First-principles data

Calculations on the (100) face of Fe₃Al₄ (space group I4/mmm) (5.9-Å-thick slab) with DFT-HSE06 (remark: doubtful: the cells may be in different spin or electronic states, so their differences needn't come from the stated change) yield a workfunction of 3.97 eV. With DFT-PBEsol, we obtain for the (100) surface of LaPtGe3 (space group I4mm) (9.0 Å film) a workfunction of 3.93 eV.